Crystal & Symmetry & System & Theory & Remark & Result \\
\hline
MgPb$_{2}$SnSeS$_{3}$ & No. 6 & - & SCAN & - & V/N 24.5 Å3/atom \\
Ba2ZrFeO6 & Fm-3m & - & optB86b-vdW+SOC & - & DOS within ~0.2 eV of E$_{F}$ 0.452 states/eV per atom; largest atomic spin magnetic moment 1.686 Bohr magnetons; max. abs. orbital moment on a single atom 0.072 Bohr magnetons \\
TiC & No. 71 & same cell size and shape as TiB & r2SCAN+rVV10 & - & computed band gap E$_{g}$ 0.00 eV \\
ordered VI$_{0.25}$Br$_{1.75}$ & No. 156 & - & LDA & not the ground state; doubtful: it includes the strain energy of another functional's geometry & ΔH$_{f}$ -1.08 eV per atom \\
CaZrHf2O7 & C2 & +2% biaxial strain in the (001) plane, other dimensions held & r2SCAN & - & strain energy 10.52 meV per atom; mean in-plane normal stress in the tension-positive convention 5.296 GPa \\
Cs2SeI4 & I4/mmm & +3% biaxial strain in the (001) plane & TM & - & V/N 51.5 Å3/atom \\
In$_{2}$GaTeSe$_{2}$ & No. 156 & [11-20] axis strained uniaxially by +0.8% & r2SCAN+D3(BJ) & - & lattice parameter a 4.039 Å; c-axis lattice parameter 25.28 Å; volumetric mass density 5.411 g cm⁻³; average nearest-neighbour interatomic distance 2.632 Å; shortest In nearest-neighbour distance 2.598 Å; longest In–X distance (X = first-shell neighbor) 2.788 Å \\
GaAl$_{2}$P$_{3}$ & No. 156 & [0001] axis strained uniaxially by +2% & PBEsol & - & lattice parameter a 3.846 Å; c-axis lattice parameter 9.644 Å; volumetric mass density 2.911 g cm⁻³; average nearest-neighbour interatomic distance 2.368 Å; shortest Ga nearest-neighbour distance 2.367 Å; longest Ga–X distance (X = first-shell neighbor) 2.384 Å \\
ordered Hf$_{0.75}$Zr$_{0.25}$ & No. 221 & - & SOGGA & - & ΔH$_{f}$ 0.06 eV per atom \\
Ga$_{7}$NP$_{3}$As$_{3}$ & No. 160 & - & PET-OMat-S (machine-learned potential) & without LO-TO splitting & highest optical phonon frequency at Γ 548 cm-1 \\
Ba$_{3}$TiSn$_{2}$O$_{9}$ & No. 164 & - & AM05 & - & computed band gap E$_{g}$ 2.66 eV \\
MoRu$_{3}$ & No. 25 & - & HSE06 & doubtful: it includes the strain energy of another functional's geometry & ΔH$_{f}$ -0.01 eV per atom \\